Computed values

YZr₂Sn (space group Cmcm, no. 63); PBEsol; mean surface energy of the equilibrium shape: 1.26 J/m²; share of the equilibrium shape on its main form of face: 39 %; flatness of the equilibrium shape: 1.65; elongation of the equilibrium shape: 1.01; sphericity of the equilibrium shape: 0.88; formation energy of a 5 nm particle: -0.252 eV per atom
LiNi3Ga4 (space group R-3m), (01-18) surface, no spin; r²SCAN; work function: 4.0 eV
Hf₄NbN₅ (space group R3̄m, no. 166), (011̄8) face, slab: large; RPBE; adsorption energy of H by RPBE: -1.168 eV
KNbS₂ (space group P6₃/mmc, no. 194); r²SCAN; bulk modulus: 78 GPa
PtO (space group P42/mmc), interstitial Cl; r²SCAN; volume that one added Cl atom takes up: 23.5 Å³; change of the cell's net moment with one Cl atom added: 0.00 μB
KHgSb (space group P6₃/mmc, no. 194); r²SCAN; bulk modulus: 24 GPa
Sc2OsAu (space group Fm-3m), (331) surface; r2SCAN+rVV10; surface energy: 1.9 J/m2
Be₁₅HgGe₁₆P₃₂ (space group P4̄, no. 81); HSE06; formation energy: -0.3 eV/atom
HfVO4 (space group P2/c); r2SCAN+U; mean linear thermal expansion at 300 K in the full quasi-harmonic approximation by r2SCAN+U: 6.7 10⁻⁶/K; share of the positive part of the expansion at 300 K that modes with a negative Grüneisen parameter cancel, by r2SCAN+U: 0.00 %
half-Heusler YAuSn (space group F-43m), interstitial H; the study of a defect (r2SCAN, against HSE06's band edges); defect's formation energy in mid-gap, under the growth that favours it: 1.56 eV
HfZr₄N₆ (space group C2/m, no. 12); PBEsol; formation energy: -1.8 eV/atom
Li₂TeO₄ (space group P4₁22, no. 91), (100) face; r2SCAN+rVV10; semilocal electron affinity: 3.51 eV; semilocal ionisation energy: 6.79 eV
antiperovskite Ca3BiN (space group Pm-3m); r2SCAN+rVV10; electrons' distance to the next band at their edge: 0.00 eV; holes' least distance to the next band, among the states near their edge: 0.00 eV; hole mass in the lightest direction: 0.27 mₑ; hole mass in the heaviest direction: 0.27 mₑ; distance from the holes' edge to the other spin's: 0.00 eV; holes' distance to the next band at their edge: 0.00 eV
Sr2CuZn2 (space group Cmcm); r2SCAN+rVV10; formation energy: -0.1 eV/atom
TbSnGe (space group Cmcm); r2SCAN+rVV10 (remark: 4f levels left out); calculated band gap: 0.0 eV
CuAuSn (space group F4̄3m, no. 216), (331) face; r²SCAN; surface energy: 0.8 J/m2
Ti₁₂Ga₈SiN₃ (space group R32, no. 155), NM calculation; r²SCAN; volume: 14 Å³/atom
Ta4V9 (space group R-3m), (01-18) surface; r²SCAN; surface energy: 2.8 J/m2
cubic GaSb; r2SCAN+rVV10; mean linear thermal expansion at 300 K in the full quasi-harmonic approximation by r2SCAN: 6.6 10⁻⁶/K; share of the positive part of the expansion at 300 K that modes with a negative Grüneisen parameter cancel, by r2SCAN: 16 %; vs experiment: linear thermal expansion coefficient = 6.1 10⁻⁶/K (cubic, single crystal, 300 K)
Ga₂GeTe (space group I4̄2d, no. 122); DD-r2SCANH with spin-orbit coupling; excess of the least direct gap over the band gap by DD-r2SCANH: 0.00 eV
Cu₂InO₄ (space group I4₁/a, no. 88); r2SCAN+U; density: 7.02 g/cm³; energy above competing phases: 32 meV/atom
ordered Mg₀.₁₂₅Zn₀.₈₇₅O (space group Cm, no. 8); HSE06; net magnetic moment: 0.0 μB/atom
Y₂Ni₃Zn (space group R3̄m, no. 166); r²SCAN; volume: 16 Å³/atom
CuGaTeSe (space group I2₁2₁2₁, no. 24); r2SCAN+rVV10; formation energy: -0.4 eV/atom
Na₂GeSe₃ (space group P2₁/c, no. 14), (100) face; the study of adsorption in HSE06+D4 (starting from r2SCAN+rVV10's structures); adsorption energy of H by HSE06+D4: 1.14 eV
K3TaTe2Se2 (space group Fmm2); r2SCAN+rVV10; formation energy: -1.1 eV/atom
ordered CuIn₀.₅Al₀.₅Te₂ (space group I4̄, no. 82), (100) face; the study of adsorption in HSE06+D4 (starting from r2SCAN's structures); adsorption energy of CO by HSE06+D4: -0.69 eV
Ti₄MoC₄ (space group I4/m, no. 87), dilute solid solution of calcium; r²SCAN; heat of solution of Ca: 1.96 eV; heat of solution of Ca at saturation: 1.96 eV; change of volume by one atom of Ca: 9.3 Å³
rock salt HgTe; r2SCAN+rVV10; bulk modulus: 59 GPa; vs experiment: HgTe (4-coordinated): bulk modulus = 42.3 GPa
CuAlSiSe4 (space group I-4); r2SCAN+rVV10; net magnetic moment: 0.0 μB/atom
Ti₆O (space group P3̄1m, no. 162); r2SCAN+rVV10; shear modulus: 71 GPa; Young's modulus: 183 GPa
Fe₃Pd₈ (space group C2/m, no. 12); r²SCAN; elongation of the equilibrium shape: 1; flatness of the equilibrium shape: 1.02; mean surface energy of the equilibrium shape: 1.678 J/m²; formation energy of a 5 nm particle: 0.041 eV per atom; sphericity of the equilibrium shape: 0.93